Calculated properties

Calculations on rhombohedral Bi1 Fr1 O8 Se2 in R3̄ with r2SCAN shifted to the HSE06 gap yield an onset of direct absorption at 1 per μm of 4.85 eV, a theoretical onset above band gap of 0.07 eV, an onset of direct absorption at 10 per μm of 5.28 eV, a direct absorption at 589 nm of 0.00 per μm and an efficiency of an ideal solar cell 0.5 μm thick by direct absorption of 0.0 %. With r²SCAN, we obtain for the 121Sb nuclear gamma resonance (NGR) spectrum of tetragonal La1 P2 Rh5 Sb1 in P4/mmm an isomer shift against InSb (Sb) of 2.41 mm/s, a quadrupole coupling (Sb) of 1.61 mm/s, a field gradient Vzz (Sb) of -3.67 ×10²¹ V/m² and a field gradient's asymmetry (Sb) of 0.00.